DFT results

Q: What does r2SCAN give for scandium aluminum oxide (Sc3AlO) (Pm-3m)?
A: The unscreened plasma energy of free electrons is 3.72 eV, the lowest plasmon is 4.66 eV, the width of clear window above plasmon is 0.00 eV, the sunlight absorbed by an opaque piece is 48 %, the daylight through a 10 nm film is 18 % and the mean interband ε2 from 800 to 2500 nm is 10.